formula	space group	system	theory	remark	highest optical phonon frequency at Γ [cm^-1]
Sn3Si2Ge	Imm2	-1.5% biaxial strain in the (001) plane, other dimensions held	GFN1-xTB (tight binding)	without LO-TO splitting	417
KYRuH6	F-43m	-	r²SCAN	without LO-TO splitting	1824
NiAgCu3	Imm2	+1.5% biaxial strain in the (001) plane	EAM (force field)	without LO-TO splitting	249
B4P2AsSb	Pmm2	at 15 GPa	GGA-PBEsol	without LO-TO splitting	817
In3Al2P2As3	R3m	-	GGA-PBEsol	without LO-TO splitting	426
Cs5AgBr4 (cesium silver bromide)	I4/mmm	-	GGA-PBEsol	without LO-TO splitting	90
Al2NP	R3m	-	r²SCAN	without LO-TO splitting	733
K5AuO2S	P4/mmm	-	GGA-PBEsol	without LO-TO splitting	612